| Compound | System | Method | Remark | Transition level above valence band of Si (0/-1) [eV] | Transition level below conduction band of Si (0/-1) [eV] | Transition level above valence band of amorphous SiO2 (0/-1) [eV] | Transition level below conduction band of amorphous SiO2 (0/-1) [eV] |
|---|---|---|---|---|---|---|---|
| Si dangling bond bonded to two O atoms and one Si atom near the interface between SiO2 and Si(111) | within non-crystalline SiO2, 1.4 Å from interface no. 1 | HSE06 | one site in one model; one charge is only metastable; this method missed its lab check | 1.63 | -0.51 | 5.15 | 2.32 |